crystal; symmetry; system; theory; remark; result
monoclinic Ga₂O₃; -; (Al_{Ga} + Oᵢ) complex, charge +1, spin 1/2, on the Ga site with 6 O at a mean 2.00 Å, about C1 symmetry, nucleus: O with 3 Ga at 1.84 to 1.94 Å, 2.61 Å from the atom with the most spin; DD-PBE0 on HSE06 geometries; -; "isotropic ¹⁷O hyperfine coupling a -5.95 MHz; axial ¹⁷O hyperfine coupling b (A∥ = a + 2b) -3.69 MHz; quadrupole coupling eQVzz/h of ¹⁷O 5.70 MHz; net spin on the atom (in its Voronoi cell) 0.018 electrons"
α-quartz SiO2; P3221; C on O's site next to Ga on Si's site, charge -1, spin 1, about C1 symmetry, nucleus: O with 2 Si at 1.62 to 1.63 Å, 2.75 Å from the atom with the most spin; DD-PBE0 on HSE06 geometries; -; "isotropic ¹⁷O hyperfine coupling a -1.60 MHz; axial ¹⁷O hyperfine coupling b (A∥ = a + 2b) -1.55 MHz; quadrupole coupling eQVzz/h of ¹⁷O -5.04 MHz; net spin on the atom (in its Voronoi cell) 0.021 electrons"
rutile TiO2; P42/mnm; Ga on Ti's site, charge 0, spin 1/2, about C1 symmetry, nucleus: O with 1 Ga at 2.04 Å and 2 Ti at 2.14 Å, with the most spin; HSE06; -; "isotropic ¹⁷O hyperfine coupling a -52.4 MHz; axial ¹⁷O hyperfine coupling b (A∥ = a + 2b) -131 MHz; quadrupole coupling eQVzz/h of ¹⁷O -14.1 MHz; field-gradient asymmetry η 0.13; net spin on the atom (in its Voronoi cell) 0.890 electrons; net s spin on the atom (in its PAW sphere) 0.013 electrons"
baddeleyite-type HfO₂; -; Ru_{Hf} defect, charge -3, spin 1/2, about C1 symmetry, nucleus: O with 3 Hf at 2.04 to 2.20 Å and 1 Ru at 2.06 Å, 2.06 Å from the atom with the most spin; HSE06; this charge is never the stable one; "isotropic ¹⁷O hyperfine coupling a 1.70 MHz; axial ¹⁷O hyperfine coupling b (A∥ = a + 2b) -0.57 MHz; quadrupole coupling eQVzz/h of ¹⁷O -1.49 MHz; field-gradient asymmetry η 0.23; net spin on the atom (in its Voronoi cell) 0.004 electrons; net p spin on the atom (in its PAW sphere) -0.003 electrons"
Si2N2O; Cmc21; O on N's site next to interstitial H, charge +1, spin 1/2, about C1 symmetry, nucleus: O with 2 Si at 1.61 to 1.62 Å, 2.42 Å from the atom with the most spin; HSE06; this charge is never the stable one; "isotropic ¹⁷O hyperfine coupling a -16.9 MHz; axial ¹⁷O hyperfine coupling b (A∥ = a + 2b) -3.77 MHz; quadrupole coupling eQVzz/h of ¹⁷O -5.35 MHz; field-gradient asymmetry η 0.04; net spin on the atom (in its Voronoi cell) 0.021 electrons; net s spin on the atom (in its PAW sphere) 0.002 electrons"
m-ZrO₂; -; As_{O} defect, charge 0, spin 1/2, on the O site with 3 Zr at a mean 2.09 Å, about C1 symmetry, nucleus: O with 3 Zr at 2.08 to 2.23 Å, 2.6 Å from the atom with the most spin; PBEsol on HSE06 geometries; this charge is never the stable one; "isotropic ¹⁷O hyperfine coupling a -14.5 MHz; axial ¹⁷O hyperfine coupling b (A∥ = a + 2b) -7.23 MHz; quadrupole coupling eQVzz/h of ¹⁷O -1.11 MHz; net spin on the atom (in its Voronoi cell) 0.050 electrons"
cubic Y2O3; Ia-3; interstitial O, charge +1, spin 1/2, about C1 symmetry, nucleus: O with 1 O at 1.32 Å and 3 Y at 2.31 to 2.60 Å, 1.32 Å from the atom with the most spin; HSE06; -; "isotropic ¹⁷O hyperfine coupling a -32.1 MHz; axial ¹⁷O hyperfine coupling b (A∥ = a + 2b) -69.4 MHz; net spin on the atom (in its Voronoi cell) 0.387 electrons; net s spin on the atom (in its PAW sphere) 0.006 electrons; net p spin on the atom (in its PAW sphere) 0.318 electrons"
ordered Hf₀.₅Zr₀.₅O₂; Pc; (C_{O} + V_{O}) complex, polar orthorhombic phase, Hf and Zr in alternate (001) planes, charge +3, spin 1/2, on the O site with 1 Hf and 2 Zr at a mean 2.11 Å and the O site with 2 Hf and 1 Zr at a mean 2.11 Å, about C1 symmetry, nucleus: O with 2 Hf at 2.13 to 2.28 Å and 2 Zr at 2.16 to 2.22 Å, 2.69 Å from the atom with the most spin; r²SCAN on HSE06 geometries; in a test radical the isotropic part was over 25% off the all-electron value; "isotropic ¹⁷O hyperfine coupling a -8.92 MHz; axial ¹⁷O hyperfine coupling b (A∥ = a + 2b) -5.89 MHz"
α-Al₂O₃; R3̄c; Hf_{Al} defect, charge 0, spin 1/2, about C3 symmetry, nucleus: O with 3 Al at 1.83 to 1.96 Å and 1 Hf at 2.03 Å, 2.03 Å from the atom with the most spin, mean of 3 alike; PBEsol on HSE06 geometries; -; "isotropic ¹⁷O hyperfine coupling a 0.25 MHz; axial ¹⁷O hyperfine coupling b (A∥ = a + 2b) -2.84 MHz; quadrupole coupling eQVzz/h of ¹⁷O 2.45 MHz; net spin on the atom (in its Voronoi cell) 0.041 electrons"
wurtzite ZnO; -; (V_{Zn} + Hᵢ) complex, charge +1, spin 1, about Cs symmetry, nucleus: O with 4 Zn at 1.95 to 1.99 Å, 3.04 Å from the atom with the most spin, mean of 2 alike; DD-PBE0 on HSE06 geometries; -; "isotropic ¹⁷O hyperfine coupling a -1.67 MHz; axial ¹⁷O hyperfine coupling b (A∥ = a + 2b) -3.15 MHz; quadrupole coupling eQVzz/h of ¹⁷O -0.71 MHz; net spin on the atom (in its Voronoi cell) 0.034 electrons"
InGaZnO4; P2/m; Tc on Ga's site, Ga and Zn ordered in rows, charge +2, spin 1, about Cs symmetry, nucleus: O with 1 Tc at 1.83 Å, 1 Ga at 2.01 Å and 1 Zn at 2.11 Å, 1.83 Å from the atom with the most spin, mean of 2 alike; r²SCAN on HSE06 geometries; in a test radical the isotropic part was over 25% off the all-electron value; "isotropic ¹⁷O hyperfine coupling a -7.65 MHz; axial ¹⁷O hyperfine coupling b (A∥ = a + 2b) -9.90 MHz"
cubic In₂O₃; -; (Mg_{In} + V_{In}) complex, charge -1, spin 1/2, on the In site with 6 O at a mean 2.18 Å and the In site with 6 O at a mean 2.19 Å, about C1 symmetry, nucleus: O with 4 In at 2.16 to 2.26 Å, 3.61 Å from the atom with the most spin; r²SCAN on HSE06 geometries; in a test radical the isotropic part was over 25% off the all-electron value; "isotropic ¹⁷O hyperfine coupling a -6.42 MHz; axial ¹⁷O hyperfine coupling b (A∥ = a + 2b) -3.65 MHz"
zircon-type HfSiO₄; -; Hᵢ defect, charge 0, spin 1/2, about C2 symmetry, nucleus: O with 1 Si at 1.63 Å and 2 Hf at 2.12 to 2.26 Å, 2.49 Å from the atom with the most spin, mean of 2 alike; r²SCAN on HSE06 geometries; "this charge is never the stable one; in a test radical the isotropic part was over 25% off the all-electron value"; "isotropic ¹⁷O hyperfine coupling a -6.38 MHz; axial ¹⁷O hyperfine coupling b (A∥ = a + 2b) -2.85 MHz"
quartz-type GeO₂; -; (V_{O} + V_{O}) complex, charge -1, spin 1/2, about C2 symmetry, nucleus: O with 2 Ge at 1.72 to 1.81 Å, 4.15 Å from the atom with the most spin, mean of 2 alike; PBEsol on HSE06 geometries; -; "isotropic ¹⁷O hyperfine coupling a -36.0 MHz; axial ¹⁷O hyperfine coupling b (A∥ = a + 2b) -7.47 MHz; quadrupole coupling eQVzz/h of ¹⁷O -6.78 MHz; net spin on the atom (in its Voronoi cell) 0.049 electrons"